DFT results

dried amorphous SiO$_2$ surface with strained, exposed Si and a free OH density of 1.4 nm⁻², C atom (bonded to 3 H and C) of intact adsorbed BuNH2, at a coverage of 0.69/nm²
functional: PBEsol ΔSCF on r2SCAN+rVV10 geometries
remark: not checked against measurements; one small patch, and a learned potential made the glass; the surface is metastable, as it has a lower form
core-level C 1s binding-energy shift (relative to C bonded to 3 H and C in gaseous BuNH2): -0.21 eV

Ru(0001) surface with a monolayer of hydrogen adsorbed at fcc hollow sites, C atom (in CHF2; bonded to H and 2 F, and to Ru of the surface) of reacted CF2 (turned into CHF2 (with H from the slab, on Ru)), at a coverage of 0.99/nm²
functional: PBEsol ΔSCF on r2SCAN+rVV10 geometries
remark: not checked against measurements; other products may be lower
C 1s BE shift from C with 2 bonded F neighbors in CF$_2$ vapor (WF of the adsorbate-free surface added): -5.90 eV

amorphous Al$_2$O$_3$ with 7.2 OH groups/nm², C atom (bonded to H and 2 O) of intact adsorbed HCOOH, at a coverage of 0.90/nm²
functional: PBEsol ΔSCF on r2SCAN+rVV10 geometries
remark: not checked against measurements; one small patch, and a learned potential made the glass; the surface is metastable, as it has a lower form; at best metastable, as a reacted form is lower; less sure, as electrons probably drifted into a level that the hole pulls down
C 1s BE relative to that of C coordinated to H and 2 O in HCOOH vapor: -0.82 eV

bare Mo(110), C atom (bonded to H, N and 2 C; one of 2 alike) of intact adsorbed SiH3(NiPr2), coverage 0.89 per nm²
functional: RPBE ΔSCF on r2SCAN+rVV10 geometries
remark: not checked against measurements; at best metastable, as a reacted form is lower
core-level C 1s binding-energy shift (relative to C bonded to H, N and 2 C in gaseous SiH3(NiPr2), after adding the adsorbate-free surface's work function): -1.12 eV